Simulation summary

Formula & Symmetry & System & Functional & Result \\
\hline
IrAsTe(0 1 0) surface & Pca21 & 18.5 Å film & HISS+SOC & electron affinity χ 4.1 eV \\
ordered Ta0.5Nb0.5Mo(1 0 0) surface & Cmm2 & 9.5 Å film & r²SCAN & ⟨dNN⟩ 2.587 angstrom; distance between the top and bottom atomic planes of the slab 7.971 angstrom; minimum nearest-neighbour distance 2.492 angstrom \\